Computed values

## Tl2Ca3F8 (C2/m)
r2SCAN+rVV10 results
mean electron mass: 1.20 electron masses

## Cs2NaMnC6N6 (P2_1/c)
r2SCAN meta-GGA results
mean electron mass: 19.00 electron masses

## CuTlF2 (P2_1/m)
r2SCAN+rVV10 results
mean electron mass: 0.99 electron masses

## C14H32N6 (P-1)
r2SCAN+rVV10 results
mean electron mass: 1.70 electron masses

## Pd2LiS3 (R-3m)
r2SCAN+rVV10 results
mean electron mass: 0.34 electron masses

## SnMg2Rb3F9 (P-3m1)
r2SCAN meta-GGA results
mean electron mass: 3.90 electron masses

## CaLiBrCl2 (P2_1/m)
r2SCAN+rVV10 results
mean electron mass: 1.60 electron masses

## C15H9Br3N2O2 (P1)
r2SCAN+rVV10 results
mean electron mass: 25.00 electron masses

## AuAgFr2Cl6 (I4/mmm)
r2SCAN+rVV10 results
mean electron mass: 0.45 electron masses

## C20H10Cl2N2O2 (P-1)
r2SCAN+rVV10 results
mean electron mass: 3.10 electron masses

## CsRb5Br6 (C2/m)
r2SCAN+rVV10 results
mean electron mass: 0.39 electron masses

## C8H7CuF3N4O4S (Cc)
r2SCAN+rVV10 results
mean electron mass: 6.30 electron masses

## AuAg2SbS4 (Pmn2_1)
r2SCAN meta-GGA results
mean electron mass: 0.32 electron masses

## Rb4SiO4 (C2/c)
r2SCAN meta-GGA results
mean electron mass: 0.47 electron masses

## VMoO5 (P4/n)
r2SCAN+U+rVV10 results
mean electron mass: 1.80 electron masses

## CaAgCs2Br5 (Cmc2_1)
r2SCAN+rVV10 results
mean electron mass: 0.41 electron masses

## Ca3PBr3 (I4132)
r2SCAN+rVV10 results
mean electron mass: 0.66 electron masses

## CdMn2SnO6 (R3)
r2SCAN+U results
mean electron mass: 1.50 electron masses

## Al3LaCaO7 (Cmm2)
r2SCAN meta-GGA results
mean electron mass: 0.55 electron masses

## Na2N2H18B12 (P-3m1)
r2SCAN+rVV10 results
mean electron mass: 0.50 electron masses

## NdSeCl (Pnma)
r2SCAN+rVV10 results
mean electron mass: 1.10 electron masses

## Y2LaRb3S6 (C2/m)
r2SCAN+rVV10 results
mean electron mass: 0.61 electron masses

## ZnCuYP2 (P3m1)
r2SCAN meta-GGA results
mean electron mass: 0.38 electron masses

## Rb5N2I4 (P2/m)
r2SCAN+rVV10 results
mean electron mass: 4.40 electron masses